{"formula": "Mo4WNb2", "sg": "R3m, #160", "case": "vanadium dopant on a molybdenum site (next to 4 Mo and 4 Nb), 1-in-16 replacement", "xc": "DFT (r2SCAN)", "lattice parameter a [Å]": 4.503, "c-axis length [Å]": 19.34, "average of the 8 shortest interatomic distances from the doping site [Å]": 2.742, "relative change in volume per atom [%]": -0.492}